First-principles data

With DFT-PBEsol, we obtain for a (100)-oriented film of WIr (~11 Å thick, outermost Ir replaced by Ru) an average nearest-neighbor distance of 2.650 Å, a thickness d from the bottommost to the topmost atom of 8.788 Å and a nearest-neighbour distance from a substitution site to the rest of the slab of 2.643 Å.
With rev-vdW-DF2, we obtain for a two-dimensional crystal of monoclinic YVS₆ in Pm, #6 (2 layers thick) an average nearest-neighbor distance of 2.292 Å, a thickness d from the bottommost to the topmost atom of 15.54 Å and a mean interlayer distance of 9.211 Å.
With DFT-PBEsol, we obtain for the (111) surface of NiSi2 in Fm-3m (12.4 Å film) an average nearest-neighbor distance of 2.315 Å, a film thickness t from the outermost nuclear positions of 10.68 Å and a separation of the closest pair of atoms of 2.297 Å.
With DFT-PBE, we obtain for tetragonal ZrTiC₂(110) surface in P4/mmm, #123 (6.8 Å slab) an average nearest-neighbor distance of 2.203 Å, a film thickness t from the outermost nuclear positions of 4.592 Å and a separation of the closest pair of atoms of 2.102 Å.
With PBE+D3(BJ), we obtain for a two-dimensional crystal of orthorhombic TaWS₄ in Pmma, #51 (number of layers: 1) an average nearest-neighbor distance of 2.427 Å, a thickness d from the bottommost to the topmost atom of 3.145 Å, a lattice parameter along the a axis of 3.244 Å and a unit-cell parameter b of 5.631 Å.
With PBE+D3(BJ), we obtain for a sheet of BiSb3Te6 in Cm (1 layer) an average nearest-neighbor distance of 3.020 Å, a thickness d from the bottommost to the topmost atom of 7.475 Å, a lattice parameter along the a axis of 4.261 Å and a unit-cell parameter b of 7.401 Å.
With DFT-PBEsol, we obtain for the (11-20) surface of WC-type NbN in P-6m2 (5.9 Å film) an average nearest-neighbor distance of 2.103 Å, a film thickness t from the outermost nuclear positions of 4.197 Å and a separation of the closest pair of atoms of 2.044 Å.
With DFT-PBE, we obtain for alpha-PbO2-type GeO₂(001) surface in Pbcn, #60 (7.3 Å slab) an average nearest-neighbor distance of 1.799 Å, a film thickness t from the outermost nuclear positions of 6.828 Å and a separation of the closest pair of atoms of 1.763 Å.